Computed values

Q: What does HSE06 on r2SCAN+rVV10 geometries give for polar orthorhombic (Pca21) ZrO2 with uncompensated vacancies on 3.12% of the O sites ((111) film at +2% biaxial strain, Zr32O62 cell, uniform polarization reversal through the tetragonal structure)?
A: The calculated band gap (at the transition state) is 1.95 eV.

Q: What does optB86b-vdW give for a bilayer of MoSSe (Se-Mo-S from the bottom) on MoSSe (S-Mo-Se from the bottom) midway between AbA BcB and AbA CaC stacking (with -4% biaxial strain applied, stacking notation starts at the bottom, capitals mark anions) (remark: not checked against measurements; sensitive to the choice of valence shells)?
A: The ΔE_tot w.r.t. AbA BcB stacking is 11.83 meV per unit cell and the interlayer distance between facing atomic planes is 3.396 angstrom.

Q: What does TASK on r2SCAN geometries give for InGaZnO4 (R3m) with P on 11.1% of the Zn sites (1.4×10²¹ cm⁻³) (crystal with Ga and Zn in separate layers, periodic array of neutral dopants, at the undoped r2SCAN lattice, site symmetry m, no spin-orbit coupling) (remark: the same calculation in HSE06 missed its lab check; the host is distorted throughout the cell; another form is close in energy, and other methods may prefer it)?
A: The m*e,opt is 0.518 m_e and the ωp (unscreened) is 1.90 eV.

Q: What does ωB97M-V//r2SCAN+rVV10 give for the etch step (*Ge)2GeF2 + Cl2(g) → (*Ge)GeClF2 + *GeCl (Cl2 breaking the Ge-Ge back bond; once the site has reacted with 1 F2) on Ge(111), with one F on each top Ge atom (1.25 nm² cell) (remark: r2SCAN+rVV10 missed its lab check on barriers; a lower path may exist; an adsorbed atom starts beneath the surface; its electronic state is in doubt)?
A: The Ea from the adsorbed state is 1.45 eV, the energy of the TS referenced to the separated reactants is 1.22 eV and the effective activation energy Ea,eff (largest uphill climb from any state to a later one) is 1.45 eV.

Q: What does HSE06 on r2SCAN geometries give for a Ga atom (bonded to 5 O at 1.88 to 1.97 Å) in a-Ga2O3 (pristine structure from quench run 7) (remark: such values missed their lab check; a learned potential made the glass)?
A: The NQCC C_Q for Ga-71 is 13.8 MHz.

Task: estimate the PBEsol result for the band of the O-H stretch of OH bonded to Ga (one mode per cell) at the reacting site after the step O-H* + O-ZnEt* → (O)2Zn* + C2H6 (earlier: ZnEt2 binds at O-H and loses Et as C2H6) on a-InGaZnO4 (6.9 OH/nm²) (simulation cell of 1.2 nm²) (remark: not checked against measurements; one small patch, and a learned potential made the glass; the product may have lower forms; rough, from few k-points).
Answer: IR band intensity per simulation cell (sum over both field directions parallel to the surface) 52 km/mol

Q: What does rev-vdW-DF2//r2SCAN+rVV10 give for the reaction O-H* + AlMe3 → O-AlMe2* + CH4 (first ligand exchange) on GaN(0001) with OH on 75% and H2O on 25% of the top-layer Ga atoms (surface supercell of 1.05 nm²) (remark: r2SCAN+rVV10 missed its lab check on barriers; other bonds change too; the polar slab has an unscreened field)?
A: The Ea from the adsorbed state is 0.35 eV.

Q: What does TASK on r2SCAN geometries give for BAs (F-43m) with Se on 3.12% of the As sites (1.1×10²¹ cm⁻³) (periodic array of neutral dopants, at the undoped r2SCAN lattice, no spin-orbit coupling) (remark: not checked against measurements)?
A: The valence-band shift ΔEv relative to the undoped crystal, aligned at the host cores is -0.083 eV, the Bloch spectral weight of the VB edge is 99 %, the Se share of the VB edge is 1.4 %, the dopant-induced CB edge shift (host-core reference) is -0.108 eV, the CBM spectral weight is 97 % and the proportion of the CBM wavefunction residing on Se is 5.0 %.

Q: What does ωB97X-D3(BJ) give for the TS of the protolysis TaBr5(g) + CH3CH(CH3)OH(g) → Ta(CH3CH(CH3)O)Br4(g) + HBr(g) (reaction path with spin multiplicity 1)?
A: The r(Ta–Br) for the bond being broken is 2.84 angstrom, the Ta–Br Mayer BO (bond being broken) is 0.49, the r(H–O) for the bond being broken is 1.43 angstrom, the H–O Mayer BO (bond being broken) is 0.19, the length of the forming Ta–O bond is 1.96 angstrom and the Mayer's bond order for the nascent tantalum-oxygen bond is 0.91.

Q: What does HSE06 give for an Os-for-Al substitution (Os_Al) in alpha-Al2O3 (space group R-3c) (charge -2, spin 1/2, about C1 symmetry, nucleus: Os with 6 O at 2.08 to 2.39 Å, part of the defect and with the most spin) (remark: this charge is never the stable one)?
A: The net spin within the atom's Voronoi cell is 0.699 electrons, the PAW-sphere s spin population of the atom is 0.171 electrons, the PAW-sphere p spin population of the atom is 0.005 electrons, the Nd↑ − Nd↓ in the atom's PAW sphere is 0.646 electrons and the f-projected spin magnetization within the atom's PAW sphere is -0.002 electrons.

Q: What does r2SCAN with half a core hole give for an O atom (neighbours Ga at 1.85 Å (which has 4 O), In at 2.02 Å (5 O), In at 2.09 Å (5 O)) in amorphous In-Ga-Zn-O (In:Ga:Zn = 4:1:1) (1 eV broadening applied, energies calibrated with the experimental ZnO peak, for defect-free quenched realization 6 after reorganising to a lower-energy structure) (remark: such values missed their lab check; a learned potential made the glass)?
A: The photon energy at which the O K-edge absorption cross section first reaches 0.25 Mb is 531.78 eV, the O K-edge XAS centroid (528–548 eV) is 538.91 eV, the oxygen K-edge absorption peak energy (1st of 4 peaks) is 534.5 eV, the position of the 2nd of 4 oxygen K-edge absorption peaks is 537.6 eV, the O K-edge absorption peak energy (3rd of 4 peaks) is 539.8 eV and the photon energy of the 4th of 4 absorption maxima at the oxygen K edge is 545.3 eV.

Q: What does r2SCAN+rVV10 give for a C atom (bonded to 2 H, C and Si) of intact adsorbed Si(nPr)Cl3 on hydroxylated anatase TiO2(001) surface (4.7 terminal OH/nm²) (at a coverage of 0.78/nm²) (remark: the real surface's full reconstruction is left out)?
A: The length of the C–H bond is 1.10 angstrom, the length of the C–C bond is 1.53 angstrom, the length of the C–Si bond is 1.87 angstrom and the perpendicular height above the outermost heavy atom of the adsorbate-free substrate is 1.8 angstrom.

Task: estimate the r2SCAN result for an O atom (bonded to 4 In; 3.54 Å from the defect) at an O vacancy (charge 0; the missing O was bonded to 4 In; nearest metals In at 1.8 Å, In at 2.1 Å, In at 2.4 Å, In at 2.6 Å and In at 3.8 Å) in amorphous In-Ga-Zn oxide (In:Ga:Zn = 3:1:1) (remark: such values missed their lab check; a learned potential made the glass).
Answer: C_Q(¹⁷O) -1.88 MHz and electric-field-gradient (EFG) asymmetry η 0.72

Q: What does r2SCAN+rVV10 give for interfacial Zn in the Mo(110)/two-layer graphene coincidence supercell (lowest-energy configuration, one solute atom per 1.12 nm² of interface, 16:22 surface-cell coincidence, in-plane rotation of 6.2°, in-plane strains of -0.1% and -2.6% in the graphene) (remark: an idealized interface, with no sites tried inside the graphene)?
A: The nearest Mo neighbor distance of the Zn solute is 2.66 angstrom, the nearest C neighbor distance of the Zn solute is 3.16 angstrom, the net atomic charge of the Zn solute (Bader) is -0.15 e and the atomic volume of the Zn solute (Voronoi) is 17.0 Å³.

Task: estimate the ωB97M-V//ωB97X-D3(BJ) result for Zr(N(CH3)2)4 + CH3OH → Zr(N(CH3)2)3(CH3O) + HN(CH3)2 (gas phase).
Answer: κ_Eckart (highest TS, 100 °C) 1, κ_Eckart (highest TS, 200 °C) 1, κ_Eckart (highest TS, 300 °C) 1 and κ_Eckart (highest TS, 400 °C) 1

Task: estimate the r2SCAN molecular dynamics result for the recoil ejection of Zr from the surface of reconstructed, unterminated monoclinic ZrO2 (001) (kick along the outward normal to the Zr atom, which has 5 Zr-O bonds to the surface and lies 0.92 Å below the highest atom, 1.07 nm² cell at 0 K, one trajectory after a recoil of 12.57 eV, the departing fragment being the kicked atoms with any ligands that hung on them, less any that have broken away) (remark: may be off, as the trajectory didn't conserve energy well).
Answer: local magnetic moment of the ejected fragment (atomic spheres) at 110.25 fs 0.00 μ_B, local magnetic moment of the ejected fragment (atomic spheres) at 140.15 fs 0.00 μ_B, local magnetic moment of the ejected fragment (atomic spheres) at 174.64 fs 0.00 μ_B and local magnetic moment of the ejected fragment (atomic spheres) at 220.82 fs 0.00 μ_B